{"compound": "F on O's site in amorphous InGaZnO4 (cooled at 3 K/ps)", "system": "at an O site originally bonded to Ga at 1.90 Å, Zn at 1.92 Å, Zn at 2.01 Å, In at 2.30 Å", "method": "DFT-HSE06", "remark": "a learned potential made the glass; not checked against measurements; one site in one model; a lower form of another sort isn't counted", "transition level below conduction band (+1/-1) [eV]": -1.15}